DFT results

According to HSE06 hybrid DFT, the F-Al pair (F_{O}–Al_{Hf}) in ordered Hf0.5Zr0.5O2 (space group Pc) (polar orthorhombic phase, Hf and Zr in alternate (001) planes, charge -1, spin 1/2, on the O site with 2 Hf and 1 Zr at a mean 2.11 Å, about C1 symmetry, nucleus: O with 2 Zr at 2.13 to 2.18 Å and 2 Hf at 2.13 to 2.29 Å, 2.18 Å from the atom with the most spin) has a ¹⁷O principal hyperfine coupling constant (smallest in magnitude) of -2.83 MHz, an oxygen-17 hyperfine interaction tensor eigenvalue with the middle absolute value of -3.42 MHz, a ¹⁷O principal hyperfine coupling constant (largest in magnitude) of -20.2 MHz and a core spin-polarisation contribution to A_iso(¹⁷O) of 3.37 MHz. According to HSE06 hybrid DFT, In on Hf's site next to La on Hf's site in monoclinic HfO2 (space group P21/c) (charge -1, spin 1/2, about C1 symmetry, nucleus: O with 3 Hf at 2.05 to 2.13 Å, 2.74 Å from the atom with the most spin) (remark: this charge is never the stable one) has a ¹⁷O principal hyperfine coupling constant (smallest in magnitude) of -0.73 MHz, an oxygen-17 hyperfine interaction tensor eigenvalue with the middle absolute value of -0.84 MHz, a ¹⁷O principal hyperfine coupling constant (largest in magnitude) of -11.1 MHz and a core spin-polarisation contribution to A_iso(¹⁷O) of 2.70 MHz. At the HSE06 hybrid DFT level, the Si-N pair (Si_{Zr}–N_{O}) in baddeleyite (O2Zr) (charge +2, spin 1/2, on the O site with 3 Zr at a mean 2.09 Å, about C1 symmetry, nucleus: O with 1 N at 1.36 Å and 2 Zr at 2.08 to 2.20 Å, 1.36 Å from the atom with the most spin) shows a ¹⁷O principal hyperfine coupling constant (smallest in magnitude) of 11.0 MHz, an oxygen-17 hyperfine interaction tensor eigenvalue with the middle absolute value of 14.8 MHz, a ¹⁷O principal hyperfine coupling constant (largest in magnitude) of -82.5 MHz and a core spin-polarisation contribution to A_iso(¹⁷O) of 24.8 MHz.